Calculated properties

1. Zr2NbN3 (space group P-3m1): LAK density of states within about 0.2 eV of the Fermi level 0.347 states/eV per atom
2. AlYSc3N5 (space group #107): HSE06 volume 11.5 Å³ per atom
3. Sn2Pb5S5Se2 (space group #160): MACE-MPA-0 (machine-learned potential) shear modulus (Hill average) 21.57 GPa, Young's modulus (Hill average) 56.11 GPa, elastic constant C11 75.14 GPa, elastic constant C12 29.29 GPa, elastic constant C13 37.50 GPa, elastic constant C33 63.27 GPa
4. V4InSnC2 (space group P-6m2): LDA density of states within about 0.2 eV of the Fermi level 0.691 states/eV per atom